Computed values

Q: What does TASK on r2SCAN geometries give for Nb-doped InGaZnO4 (R3m, 11.1% of In sites substituted, 1.4×10²¹ cm⁻³) (non-SOC calculation, crystal with distinct Ga and Zn layers, ordered array of charge-neutral dopants, local symmetry Cs, undoped lattice constants from r2SCAN) (remark: not checked against measurements; another form is close in energy, and other methods may prefer it; dopant states pin the Fermi level, so the carrier count is an estimate)?
A: The mean energy of the lowest majority-spin Nb d level in the conduction band (above the valence band edge) is 2.86 eV, the bottom of the lowest majority-spin Nb d level in the conduction band (above the valence band edge) is 2.79 eV, the top of the lowest majority-spin Nb d level in the conduction band (above the valence band edge) is 2.94 eV, the filling of the lowest majority-spin Nb d level in the conduction band is 100 % and the share on Nb of the lowest majority-spin Nb d level in the conduction band is 77 %.